First-principles data

## AgO (silver oxide) (P4_2/mmc)
DFT (r2SCAN) results
calculated density: 7.08 g/cm³
atomization energy per atom: 3.01 eV atom⁻¹
density of states at the Fermi level: 0.423 per eV per atom
experiment: AgO (P21/c): density = 7.44 g/cm³ (293 K)

## KLiZn2P2 (potassium lithium zinc phosphide) (P-3m1)
DFT (r2SCAN) results
calculated density: 3.36 g/cm³
signed distance to the hull of all other phases (positive above): 43 meV atom⁻¹
atomization energy per atom: 2.61 eV atom⁻¹

## SnWO4 (tin tungsten oxide) (Cmc2_1)
DFT (r2SCAN) results
calculated density: 7.33 g/cm³
atomization energy per atom: 5.71 eV atom⁻¹

## BaPdSb (P63/mmc)
DFT (r2SCAN) results
calculated density: 6.69 g/cm³
atomization energy per atom: 3.93 eV atom⁻¹
density of states at the Fermi level: 0.67 per eV per atom

## Na3Pd4Tl2 (Immm)
DFT (r2SCAN) results
calculated density: 7.26 g/cm³
signed distance to the hull of all other phases (positive above): 10 meV atom⁻¹
density of states at the Fermi level: 0.34 per eV per atom

## 6H-CaAlSi (P63/mmc)
DFT (r2SCAN) results
calculated density: 2.36 g/cm³
signed distance to the hull of all other phases (positive above): -2 meV atom⁻¹
atomization energy per atom: 3.89 eV atom⁻¹
density of states at the Fermi level: 0.32 per eV per atom

## chalcopyrite LiGaTe2 (I-42d)
DFT (r2SCAN) results
calculated density: 4.58 g/cm³
signed distance to the hull of all other phases (positive above): -30 meV atom⁻¹
atomization energy per atom: 2.98 eV atom⁻¹

## GdCu3S3 (gadolinium copper sulfide) (R-3)
DFT (r2SCAN) results
calculated density: 5.95 g/cm³
signed distance to the hull of all other phases (positive above): 2 meV atom⁻¹
atomization energy per atom: 4.51 eV atom⁻¹
experiment: GdCu3S3 (monoclinic): density = 5.86 g/cm³ (pycnometric)

## TiRuOsSi (titanium ruthenium osmium silicide) (F-43m)
DFT (r2SCAN) results
calculated density: 11.39 g/cm³
signed distance to the hull of all other phases (positive above): -3 meV atom⁻¹
atomization energy per atom: 6.78 eV atom⁻¹

## La3ZrSb5 (P63/mcm)
DFT (PBE) results
calculated density: 7.16 g/cm³
signed distance to the hull of all other phases (positive above): -28 meV atom⁻¹
atomization energy per atom: 4.66 eV atom⁻¹
density of states at the Fermi level: 0.37 per eV per atom

## Br3CrLi4S2 (P-3m1)
DFT (r2SCAN) results
calculated density: 3.52 g/cm³
signed distance to the hull of all other phases (positive above): 38 meV atom⁻¹
atomization energy per atom: 3.50 eV atom⁻¹

## Ag3Pd3O8 (R-3m)
DFT (r2SCAN) results
calculated density: 6.70 g/cm³
atomization energy per atom: 3.43 eV atom⁻¹
density of states at the Fermi level: 0.396 per eV per atom

## Re2MnB3 (rhenium manganese boride) (Cmcm)
DFT (PBE) results
calculated density: 13.28 g/cm³
signed distance to the hull of all other phases (positive above): 120 meV atom⁻¹
atomization energy per atom: 6.66 eV atom⁻¹
density of states at the Fermi level: 0.44 per eV per atom

## LaRh intermetallic (Pm-3m)
DFT (r2SCAN) results
calculated density: 8.76 g/cm³
atomization energy per atom: 5.35 eV atom⁻¹
density of states at the Fermi level: 0.63 per eV per atom

## CoLiO4Sb (Imma)
DFT (r2SCAN) results
calculated density: 5.41 g/cm³
signed distance to the hull of all other phases (positive above): 78 meV atom⁻¹
atomization energy per atom: 4.48 eV atom⁻¹

## F4MnOSr (P2_1)
r²SCAN+U results
calculated density: 4.31 g/cm³
signed distance to the hull of all other phases (positive above): 34 meV atom⁻¹

## EuLu2O4 (europium lutetium oxide) (Pnma)
DFT (r2SCAN) results
calculated density: 9.76 g/cm³
signed distance to the hull of all other phases (positive above): -1 meV atom⁻¹
atomization energy per atom: 6.80 eV atom⁻¹

## KNbO6PbTc (F-43m)
DFT (r2SCAN) results
calculated density: 6.98 g/cm³
atomization energy per atom: 5.48 eV atom⁻¹

## Mn3CrO6 (P1)
r²SCAN+U results
calculated density: 5.07 g/cm³
signed distance to the hull of all other phases (positive above): 72 meV atom⁻¹
density of states at the Fermi level: 0.09 per eV per atom

## LiMoF4 (lithium molybdenum fluoride) (P2/c)
r²SCAN+U results
calculated density: 4.24 g/cm³
signed distance to the hull of all other phases (positive above): 23 meV atom⁻¹

## HgPo4SiTl2 (I-42m)
r²SCAN+rVV10 results
calculated density: 9.25 g/cm³
signed distance to the hull of all other phases (positive above): 14 meV atom⁻¹
atomization energy per atom: 2.62 eV atom⁻¹

## Ba4Ti2O7 (barium titanium oxide) (C2/m)
DFT (r2SCAN) results
calculated density: 5.84 g/cm³
signed distance to the hull of all other phases (positive above): 38 meV atom⁻¹
atomization energy per atom: 5.94 eV atom⁻¹
density of states at the Fermi level: 0.12 per eV per atom

## Br6TaTe2 (P-1)
r²SCAN+rVV10 results
calculated density: 4.79 g/cm³
signed distance to the hull of all other phases (positive above): 43 meV atom⁻¹
atomization energy per atom: 3.19 eV atom⁻¹

## LaMg3Sb3 (lanthanum magnesium antimonide) (R-3)
r²SCAN+rVV10 results
calculated density: 4.44 g/cm³
signed distance to the hull of all other phases (positive above): 0 meV atom⁻¹
atomization energy per atom: 3.37 eV atom⁻¹

## CrS (chromium sulfide) (R-3)
r²SCAN+rVV10 results
calculated density: 3.68 g/cm³
signed distance to the hull of all other phases (positive above): 135 meV atom⁻¹
atomization energy per atom: 4.18 eV atom⁻¹
experiment: CrS (phase not stated): density = 3.97 g/cm³ (powder), cohesive energy = 824 kJ/mol (heats of formation)

## AlTeI7 (Pc)
r²SCAN+D4 results
calculated density: 4.14 g/cm³
signed distance to the hull of all other phases (positive above): -10 meV atom⁻¹

## CITa (Pmmn)
r²SCAN+rVV10 results
calculated density: 7.77 g/cm³
signed distance to the hull of all other phases (positive above): 238 meV atom⁻¹
atomization energy per atom: 6.19 eV atom⁻¹
density of states at the Fermi level: 0.01 per eV per atom

## GeNiSe3 (R-3)
r²SCAN+rVV10 results
calculated density: 5.80 g/cm³
signed distance to the hull of all other phases (positive above): 78 meV atom⁻¹
atomization energy per atom: 3.67 eV atom⁻¹
density of states at the Fermi level: 0.35 per eV per atom

## VF2 (vanadium fluoride) (P4_2/mnm)
DFT (r2SCAN) results
calculated density: 3.98 g/cm³
signed distance to the hull of all other phases (positive above): -114 meV atom⁻¹
atomization energy per atom: 5.19 eV atom⁻¹
experiment: density = 3960 kg/m³ (tetragonal)

## RbScS2 (rubidium scandium sulfide) (R-3m)
DFT (PBE) results
calculated density: 3.28 g/cm³
signed distance to the hull of all other phases (positive above): -94 meV atom⁻¹
atomization energy per atom: 4.48 eV atom⁻¹

## I2O6Sr (C2/c)
DFT (PBE) results
calculated density: 4.51 g/cm³
signed distance to the hull of all other phases (positive above): 6 meV atom⁻¹
atomization energy per atom: 3.59 eV atom⁻¹
experiment: I2O6Sr (P-1): density = 5.045 g/cm³ (288 K)

## UTi2Ta2N5 (uranium titanium tantalum nitride) (R-3m)
DFT (r2SCAN) results
calculated density: 11.73 g/cm³
signed distance to the hull of all other phases (positive above): 57 meV atom⁻¹
atomization energy per atom: 7.05 eV atom⁻¹
density of states at the Fermi level: 0.38 per eV per atom